Simulation summary

| crystal | system | functional | remark | log10 of the probability of reaction per impinging gas molecule at 300 °C, provided the layer does not block it |
|---|---|---|---|---|
| reaction chd* → cyclo[CH2CHCHCHCHCH]* + H* on Ru(0001) precovered with 1.3 hfac per nm² | 1.59 nm² cell, chd: 1,3-cyclohexadiene, hfac: hexafluoroacetylacetonate | harmonic transition-state theory on optB88-vdW//rev-vdW-DF2 | the same calculation in rev-vdW-DF2 missed its lab check on clean surfaces' barriers; any barrier to entering the layer is left out; may be too fast, as any rise to the separated fragments isn't counted | 0.0 |
| dissociation of adsorbed BH$_{3}$ into adsorbed BH$_{2}$ and H on Cl-precovered Mo(321) (7.2 Cl atoms per nm²) | 1.11 nm² cell | harmonic transition-state theory on RPBE//rev-vdW-DF2 | the layer rearranges into a higher form than its reference, and a lower one may exist; any barrier to entering the layer is left out | 0.0 |
| elementary step CH$_{3}$OH* → CH$_{3}$O* + H* on the Ir(111) surface precovered by 2.5 Me-amd nm⁻² | 1.61 nm² cell, Me-amd: N,N'-dimethylacetamidinate | harmonic transition-state theory on r2SCAN+rVV10//rev-vdW-DF2 | the same calculation in rev-vdW-DF2 missed its lab check on clean surfaces' barriers; any barrier to entering the layer is left out | -1.9 |
| reaction Rh(acac)(cod)* → Rh(acac)* + cod* on Rh(111) precovered with 5.7 NH per nm² | 1.57 nm² cell, acac: acetylacetonate, cod: 1,5-cyclooctadiene | harmonic transition-state theory on r2SCAN+rVV10//rev-vdW-DF2 | the same calculation in rev-vdW-DF2 missed its lab check on clean surfaces' barriers; any barrier to entering the layer is left out; only an estimate, as no saddle converged; the slab's lower magnetic state isn't used; may be too fast, as any rise to the separated fragments isn't counted | -7.6 |